First-principles data

compound & case & method & remark & elastic constant C44 [GPa] & elastic constant C55 [GPa] & elastic constant C66 [GPa] \\
\hline
polar Pca2₁ phase of ZrO₂ with 18.8 cat.% Al and compensating vacancies on 4.69% of O sites & stress-free, one quasi-random Zr26Al6O61 cell, single domain, axis 1 the long one and 3 along the polarization as counted from fluorite & r2SCAN+rVV10 & not checked against measurements; the polar phase is strongly distorted & 54 & 55 & 82 \\